First-principles data

1. pristine Ru(0001), tetrakis(dimethylamido)hafnium adsorbed on a full inhibitor layer of C6H6 (bound by C6H6 → C6H6*; 2.5 per nm²), 1.57 nm² cell: transition-state theory on optB88-vdW//r2SCAN+rVV10 (remark: not checked against measurements; with estimated vibrations) molecular desorption activation energy from the local Arrhenius slope at 250 °C 0.84 eV, log10 of the rate coefficient for molecular desorption in s⁻¹ at 150 °C 9.1, log10 of the rate coefficient for molecular desorption in s⁻¹ at 250 °C 11.0, log10 of the rate coefficient for molecular desorption in s⁻¹ at 350 °C 12.3
2. benzotriazole adsorbed on α-cristobalite SiO2(101) with 2.4 OSiMe3 and 2.4 OH per nm², coverage 0.61 per nm², intact: r2SCAN+rVV10 (remark: distant slab atoms move, so it may depend on the cell's size; one of several forms of this termination) surface preparation energy (distortion to the adsorption geometry) 0.27 eV, E(adsorbate in adsorbed geometry) − E(relaxed free adsorbate) 0.02 eV, adsorbate-slab interaction energy, excluding deformation energies -1.33 eV, nonlocal dispersion contribution to the adsorption energy -0.47 eV
3. monoclinic gallia, Liᵢ, charge +1: GGA-PBEsol on-site force constant of Li along the softest direction 2.9 eV/Å², on-site force constant of Li along the intermediate principal axis 5.8 eV/Å², on-site force constant of Li along the stiffest direction 15.8 eV/Å²
4. one Cl atom replacing one O atom in a-InGaZnO₄ cooled at a rate of 3 K ps⁻¹: HSE06 (relaxed in HSE06) (remark: a learned potential made the glass; not checked against measurements; some of its traps are shallow in r2SCAN, and may ionise in a larger cell) spread (1σ) of the +1/-1 defect transition level over sites 0.11 eV
5. silicon, N_Si–Cᵢ complex, charge -1, C1 symmetry, local vibrational mode: the 5th highest of 5: r²SCAN ¹²C→¹³C isotope shift of the harmonic frequency for the defect's C atom -16.8 cm-1, harmonic frequency shift on substituting ³⁰Si for ²⁸Si at a neighboring site 2.00 Å from the defect C atom -2.1 cm-1
6. amorphous In-Ga-Zn-O (In:Ga:Zn = 4:1:1), In atom (bonded to 5 O at 2.01 to 2.25 Å), defect-free, quenched sample 1: r2SCAN with semicore states (remark: such values missed their lab check, which had only other elements; a learned potential made the glass; the sign means little, as η is near 1) ¹¹⁵In C_Q 358 MHz
7. amorphous Al2O3 with 7.2 OH per nm², reaction O-H* + Mo(PhEt)2 → O-Mo(PhEt)(PhEt·H)* (Mo(PhEt)2 = bis(ethylbenzene)molybdenum) at a full inhibitor layer of (dimethylamino)trimethylsilane (bound by SiMe3(NMe2) + H* → SiC3H9* + C2H7N; 2.7 per nm²), less one molecule per cell,, 1.11 nm² cell: r2SCAN+rVV10 (remark: not checked against measurements; crowded by its periodic images; one patch of a glass that a learned potential made; the slab has a lower form) transition-state energy relative to the adsorbed state 1.72 eV
8. atomic H on H-precovered Mo(110) (8.0 H/nm²), 1.12 nm² cell: rev-vdW-DF2 q_ads (Bader) -0.43 e, adsorption-induced work function change 0.01 eV, top harmonic vibrational frequency of the adsorbed species 1243 cm-1
9. bare monoclinic HfO2(-111), Si atom (in Cl4Si2; bonded to 2 Cl and Si, and to O of the surface; one of 2 alike) of reacted Si2Cl6 (split into Cl4Si2 (on Hf and O) and 2 × Cl (on Hf)), coverage 0.76 per nm²: HSE06 ΔSCF on r2SCAN+rVV10 geometries (remark: not checked against measurements; other products may be lower) Si 2p3/2 CLS vs. the Si site with 3 Cl and one Si as bonded neighbors in gas-phase Si₂Cl₆ -1.15 eV
10. gaseous AlMe2(SMe), name: (methanethiolato)dimethylaluminium: binary-encounter-Bethe (BEB) theory on Hartree-Fock orbitals with an ωB97M-V threshold (remark: not checked against measurements) σ_ion (total, electron impact, 70 eV) 15.7 Å², σ_ion (total, electron impact, 100 eV) 14.9 Å², σ_ion (total, electron impact, 200 eV) 11.3 Å², σ_ion (total, electron impact, 500 eV) 6.45 Å², σ_ion (total, electron impact, 1000 eV) 3.85 Å²
11. amorphous In-Ga-Zn-O (In:Ga:Zn = 2:1:2), O atom (bonded to 2 Ga and 2 Zn; 3.40 Å from the defect) at interstitial H (charge -1; as H on metal; nearest metals Zn at 1.8 Å, In at 1.8 Å, Zn at 3.0 Å, Ga at 3.0 Å and In at 3.0 Å): r²SCAN (remark: such values missed their lab check; a learned potential made the glass; usually not the lowest form at this charge; includes a lasting rearrangement of the glass) NQCC C_Q for ¹⁷O -3.11 MHz, asymmetry parameter of the nuclear quadrupole interaction 0.56
12. Al substituting for Si at the Σ11 (113)[1-10] symmetric tilt grain boundary in fluorite CoSi2, one solute atom per 0.94 nm²: RPBE (remark: not checked against measurements; the fracture surfaces are metastable) Δ(2γ_int) per solute atom in the Rice-Wang model, solute at its most stable site on either fracture surface (negative = embrittling) 0.24 eV
13. amorphous In-Ga-Zn-O (In:Ga:Zn = 1:2:1), In atom (neighbours O at 2.06, 2.09, 2.17, 2.19 and 2.24 Å; nearest metal Ga at 2.71 Å; 4.98 Å from the defect) at an O vacancy (charge +1; the missing O was bonded to 1 Ga and 3 Zn; nearest metals Zn at 1.8 Å, Zn at 1.8 Å, Zn at 2.1 Å, Ga at 2.7 Å and In at 3.5 Å): LAK on r2SCAN geometries (remark: a learned potential made the glass; it may ionize in a larger cell; this form is never the stable one in HSE06) s-channel spin population in the atom's projector augmented-wave sphere 0.004 electrons, p-projected spin density integrated over the atomic PAW sphere 0.001 electrons, l = 2 spin population in the atom's PAW augmentation sphere 0.000 electrons
14. zinc-blende GeSi (No. 216), Zn_Ge, ordered model, charge -2, no free-carrier scattering, 1e20 defects/cm³: HSE06 (partly with r2SCAN force constants) + T-matrix and Boltzmann transport (remark: the same calculation in r2SCAN missed its lab check on dopants that give free carriers; the real, disordered material conducts heat much less well) lattice thermal conductivity at 300 K with a boundary scattering length of 20 nm 9.00 W/(m·K), lattice thermal conductivity at 300 K with a boundary scattering length of 100 nm 21.2 W/(m·K), lattice thermal conductivity at 300 K with a boundary scattering length of 1000 nm 46.5 W/(m·K)
15. interstitial C at the coincidence interface of Al-terminated θ-CuAl2(001) with two sheets of graphene, one solute atom per 1.08 nm², matched at 3:20 surface cells, rotated by 15°, graphene strained by 3.5% and -0.4%: RPBE+D4 (remark: not checked against measurements; an idealized interface, with no sites tried inside the graphene) ΔE_seg for the preferred segregation site, vs an interstitial site in bulk CuAl₂ (<0 = bound) 0.03 eV